Simulation summary

When a gold dopant on a nickel site in Al₃NiY₃ in P1̄ (1 out of 4) is calculated with vdW-DF-cx (remark: doubtful: the average over energy may be far from the value at the Fermi level itself, and can even change the other way), the DOS within ~0.4 eV of E_F is 0.921 states/eV per atom.

We ran LDA on an AlAuNb(112̄0) slab in P6̄m2 (film 8.7 angstroms in thickness) and found that its DOS within ~0.2 eV of E_F is 0.611 states/eV per atom.

We ran HSE on beta-N₄Si₃ in P6₃/m and found that its calculated energy band gap is 5.81 eV. Experimentally, N4Si3 (amorphous) has a band gap of 5.0 eV (stoichiometric).

When a sheet of GaBNP is calculated with HSE, the conduction band minimum below the vacuum level is 3.70 eV.

When GeNi₂O₄ in Fd3̄m is calculated with BEEF-vdW, the calculated largest gap near E_F is 0.938 eV and the calculated ε(lowest unoccupied) − ε(highest occupied) is 0.938 eV.

When a lead dopant on a bismuth site (8-fold site) in Bi₃BrO₄ in P4/mmm (1 out of 12) is calculated with HSE (remark: doubtful), the calculated largest gap near E_F is 1.116 eV.

When a Ba₂I₂MgS₂(100) slab in I4/mmm (film 12.4 angstroms in thickness) is calculated with vdW-DF3-opt1 (remark: doubtful: it includes the strain energy of another functional's geometry), the specific surface energy is 0.56 J m-2.

When AgGeSi₂Sr₂ in Fmmm is calculated with rMS-RPBEl, the DOS within ~0.4 eV of E_F is 0.206 states/eV per atom.